Computed values

r2SCAN meta-GGA gives monoclinic Ga8Cu2Ir [C2/m, no. 12] a mean Bader charge (Ir) of -1.33 e, a mean Bader charge (Cu) of -0.14 e and a mean Bader charge (Ga) of 0.20 e.

r2SCAN meta-GGA predicts that tetragonal In5Y4Sr [P4/mmm, no. 123] has a mean Bader charge (Sr) of 1.27 e, a mean Bader charge (Y) of 1.42 e and a mean Bader charge (In) of -1.39 e.

r²SCAN+rVV10 gives tetragonal RbFr3Se2 [P-4m2, no. 115] a mean Bader charge (Fr) of 0.73 e, a mean Bader charge (Rb) of 0.78 e and a mean Bader charge (Se) of -1.48 e.

r2SCAN meta-GGA gives monoclinic IrRuTe4 [P2/m, no. 10] a mean Bader charge (Ru) of -0.08 e, a mean Bader charge (Ir) of -0.40 e and a mean Bader charge (Te) of 0.12 e.

r²SCAN+rVV10 predicts that monoclinic CeLa2Cs3Te6 [C2/m, no. 12] has a mean Bader charge (Cs) of 0.76 e, a mean Bader charge (La) of 1.77 e, a mean Bader charge (Ce) of 1.73 e and a mean Bader charge (Te) of -1.26 e.

r²SCAN+U gives orthorhombic MnY2Ge4O12 [Cmme, no. 67] a mean Bader charge (Y) of 2.31 e, a mean Bader charge (Mn) of 1.58 e, a mean Bader charge (Ge) of 2.48 e and a mean Bader charge (O) of -1.34 e.

r2SCAN meta-GGA predicts that tetragonal ZnLaSr [I4mm, no. 107] has a mean Bader charge (Sr) of 1.07 e, a mean Bader charge (La) of 0.46 e and a mean Bader charge (Zn) of -1.52 e.

r2SCAN meta-GGA predicts that tetragonal RuNiLaP2 [I-4m2, no. 119] has a mean Bader charge (La) of 1.51 e, a mean Bader charge (Ni) of 0.12 e, a mean Bader charge (Ru) of -0.15 e and a mean Bader charge (P) of -0.74 e.

r2SCAN meta-GGA predicts that orthorhombic Bi2TiHf2 [Cmc21, no. 36] has a mean Bader charge (Hf) of 0.80 e, a mean Bader charge (Ti) of 0.78 e and a mean Bader charge (Bi) of -1.19 e.

r²SCAN+rVV10 gives monoclinic In2SiTe6 [C2/c, no. 15] a mean Bader charge (In) of 0.80 e, a mean Bader charge (Si) of 0.87 e and a mean Bader charge (Te) of -0.41 e.

r²SCAN+U+rVV10 gives triclinic V6O5F19 [P1, no. 1] a mean Bader charge (V) of 2.49 e, a mean Bader charge (O) of -0.79 e and a mean Bader charge (F) of -0.58 e.

r2SCAN meta-GGA gives tetragonal Sc5BS4 [I4/m, no. 87] a mean Bader charge (Sc) of 1.66 e, a mean Bader charge (B) of -2.23 e and a mean Bader charge (S) of -1.52 e.

r2SCAN meta-GGA predicts that CaAg3O4 [Pm-3n] has a mean Bader charge (Ag) of 0.85 e, a mean Bader charge (Ca) of 1.63 e and a mean Bader charge (O) of -1.04 e.

r2SCAN meta-GGA gives tetragonal AlCr4Ta5 [P4/mmm, no. 123] a mean Bader charge (Ta) of 0.24 e, a mean Bader charge (Cr) of -0.29 e and a mean Bader charge (Al) of -0.01 e.

r²SCAN+rVV10 predicts that La4AsP2O [Cmcm] has a mean Bader charge (La) of 1.70 e, a mean Bader charge (As) of -1.80 e, a mean Bader charge (P) of -1.81 e and a mean Bader charge (O) of -1.37 e.

r²SCAN+U predicts that BaHoCo4O7 [Cmc21] has a mean Bader charge (Ba) of 1.60 e, a mean Bader charge (Ho) of 2.21 e, a mean Bader charge (Co) of 1.36 e and a mean Bader charge (O) of -1.32 e.

r2SCAN meta-GGA predicts that orthorhombic Sr4N2S [Cmcm, no. 63] has a mean Bader charge (Sr) of 1.39 e, a mean Bader charge (N) of -2.01 e and a mean Bader charge (S) of -1.55 e.

r2SCAN meta-GGA predicts that orthorhombic IrRh5Sc2 [Pbam, no. 55] has a mean Bader charge (Sc) of 1.62 e, a mean Bader charge (Rh) of -0.50 e and a mean Bader charge (Ir) of -0.72 e.

r2SCAN meta-GGA predicts that tetragonal ScLaGe [I4/mmm, no. 139] has a mean Bader charge (La) of 1.20 e, a mean Bader charge (Sc) of 0.99 e and a mean Bader charge (Ge) of -2.19 e.

r2SCAN meta-GGA gives tetragonal GaTaPd2 [P4/mmm, no. 123] a mean Bader charge (Pd) of -0.77 e, a mean Bader charge (Ta) of 0.99 e and a mean Bader charge (Ga) of 0.54 e.

r2SCAN meta-GGA gives rhombohedral Zn2PtMg4 [R-3m, no. 166] a mean Bader charge (Mg) of 1.52 e, a mean Bader charge (Pt) of -2.75 e and a mean Bader charge (Zn) of -1.66 e.

r2SCAN meta-GGA gives orthorhombic ZnCu2MgSr2 [Ibam, no. 72] a mean Bader charge (Sr) of 1.23 e, a mean Bader charge (Mg) of 1.30 e, a mean Bader charge (Cu) of -1.69 e and a mean Bader charge (Zn) of -0.38 e.

r2SCAN meta-GGA gives Mn4ZnGeN2 [P-6m2] a mean Bader charge (Mn) of 1.01 e, a mean Bader charge (Zn) of -0.30 e, a mean Bader charge (Ge) of -0.56 e and a mean Bader charge (N) of -1.59 e.

r2SCAN meta-GGA gives orthorhombic TiHfO4 [P21212, no. 18] a mean Bader charge (Hf) of 2.73 e, a mean Bader charge (Ti) of 2.38 e and a mean Bader charge (O) of -1.28 e.